Calculated properties

Q: What does LAK on r2SCAN geometries give for an O atom (bonded to 1 Ga and 3 Zn at 1.88 to 2.27 Å) in amorphous Ga-Zn oxide (Ga:Zn = 1:1) (defect-free, quenched sample 5) (remark: such values missed their lab check; a learned potential made the glass)?
A: The ¹⁷O quadrupolar coupling constant C_Q is -3.57 MHz.

Task: estimate the LAK on r2SCAN geometries result for an O atom (bonded to 3 In and 1 Ga; to 2 In and 1 Ga without the defect; 2.12 Å from the defect) at an O vacancy (charge +2; the missing O was bonded to 4 In; nearest metals In at 2.1 Å, In at 2.2 Å, In at 2.2 Å, In at 2.2 Å and Ga at 3.4 Å) in a-InGaO (In:Ga = 1:1) (remark: such values missed their lab check; a learned potential made the glass).
Answer: ¹⁷O quadrupolar coupling constant C_Q 3.32 MHz

Task: estimate the HSE06 on r2SCAN geometries result for an O atom (bonded to 3 Ga; 3.81 Å from the defect) at interstitial H (charge -1; as a hydroxyl; nearest metals Ga at 2.6 Å, In at 2.7 Å, Ga at 2.8 Å, Ga at 2.9 Å and Ga at 3.2 Å) in a-InGaO (In:Ga = 1:5) (remark: such values missed their lab check; a learned potential made the glass; metals trap two of the electrons, and in HSE06 such forms are almost never as stable as charge +1; includes a lasting rearrangement of the glass).
Answer: ¹⁷O quadrupolar coupling constant C_Q 4.67 MHz

Task: estimate the r2SCAN result for an O atom (of a hydroxyl; neighbours Ga at 1.90 Å (which has 3 O), Ga at 1.97 Å (5 O); H at 0.968 Å; 0.97 Å from the defect) at interstitial H (charge -1; as a hydroxyl; nearest metals Ga at 2.4 Å, Ga at 2.5 Å, Zn at 2.8 Å, Ga at 2.9 Å and Ga at 3.0 Å) in a-GaZnO (Ga:Zn = 5:1) (remark: such values missed their lab check; a learned potential made the glass; metals trap two of the electrons; includes a lasting rearrangement of the glass).
Answer: ¹⁷O quadrupolar coupling constant C_Q -6.51 MHz and asymmetry parameter of the nuclear quadrupole interaction 0.76